{"compound": "HgSn10As30", "space_group": "R-3m", "method": "r2SCAN+rVV10", "bulk modulus K [GPa]": 29}
{"compound": "Ag4InNbS6", "space_group": "P3", "method": "r2SCAN", "bulk modulus K [GPa]": 66}
{"compound": "(21-30) LaFe3Pt2 surface", "space_group": "P6/mmm", "method": "r2SCAN", "surface energy per unit area [J/m2]": 1.52}
{"compound": "Fe3Co7", "space_group": "P4/mmm", "method": "r2SCAN", "maximum local magnetic moment [μB]": 2.99, "magnetization [T]": 2.25, "unsigned degree of spin polarisation at EF [%]": 66, "FM stabilisation energy against the most favourable competing order [meV per magnetic atom]": 137, "measured": "Fe3Co7 (Im-3m): saturation magnetisation 1.933 T (298 K)"}
{"compound": "Al35CmN36", "space_group": "P3m1", "method": "r2SCAN", "volume per atom [Å3/atom]": 10.6}
{"compound": "Ti5GeC2N2", "space_group": "P63/mmc", "method": "r2SCAN", "magnetization M [μB per atom]": 0.00}
{"compound": "LiGaSi2N4", "space_group": "I-4", "system": "Al-for-Si substitution", "method": "r2SCAN, against HSE06's band edges", "acceptor ionisation energy (EA − EV) [eV]": 1.22, "deepest defect transition level, from the nearer of the VBM and CBM [eV]": 1.22}
{"compound": "BaCu2O4", "space_group": "Pnma", "method": "r2SCAN", "area-averaged γ of the equilibrium crystal shape (ECS) [J/m2]": 0.50, "dominant facet family's share of the equilibrium crystal shape (ECS) area [%]": 44, "flatness of the Wulff construction": 1.2, "degree of elongation of the equilibrium particle shape": 3.04, "ECS sphericity": 0.73, "formation energy ΔEf for a 5 nm crystallite [eV per atom]": -1.332}